HSE06 + transition-state theory with a kT/h prefactor run on •C≡C3 dangling-bond defect centered on a top-layer Si site near the SiO2/4H-SiC{0001} interface (model 4), 0.9 Å into the 4H-SiC from interface 1, the Si face, (0001), of 4H-SiC against SiO2, total charge +1, reaction: C-H + H in a bond of the channel → bare C + H2 (remark: one path at one site in one model; the bonds that change differ from those named; the reactants have a lower arrangement; this method missed its lab check) finished: log10 k_f (k_f in s⁻¹, ZPE-corrected) at 125 °C = -7.5, log10 k_f (k_f in s⁻¹, ZPE-corrected) at 400 °C = 1.1
r2SCAN + transition-state theory with a kT/h prefactor run on silicon dangling bond backed by two Si and one O near the interface of SiO2 on Si0.75Ge0.25(001) biaxially strained to Si, 0.7 Å into the Si0.75Ge0.25 from interface 2, total charge 0, reaction: Si-H → bare Si + H on a nearby anion (remark: one path at one site in one model; the same calculation in HSE06 missed its lab check) finished: log10 k_f (k_f in s⁻¹, ZPE-corrected) at 125 °C = -26.7, log10 k_f (k_f in s⁻¹, ZPE-corrected) at 400 °C = -10.3, log10 k_−1 (k_−1 in s⁻¹, reverse step, ZPE-corrected) at 125 °C = 7.7, log10 k_−1 (k_−1 in s⁻¹, reverse step, ZPE-corrected) at 400 °C = 10.0